Compound & Case & Method & Remark & Strain energy relative to the stress-free cell [meV per formula unit] & Mean in-plane stress (positive if tensile) [GPa] \\
\hline
Ruddlesden-Popper Ca4Ti3O10 & (001) film at 0% biaxial strain, space group P21/c & LDA & not checked against measurements; the Ruddlesden-Popper cell can't hold tilts that may lower it & 8.4 & 0.0 \\
perovskite PbTiO3 & (111) film at -2% biaxial strain, space group P1 & r²SCAN+rVV10 & not checked against measurements; functionals give different space groups; one mode may be slightly unstable & 35.4 & -3.1 \\
GdScO3 in its perovskite form & (110) film at 0% biaxial strain, space group P-1 & PBEsol & not checked against measurements & 23.0 & -0.4 \\
NaTaO3 in its perovskite form & (110) film at 0% biaxial strain, space group P-1 & r²SCAN+rVV10 & not checked against measurements & 1.5 & 0.0 \\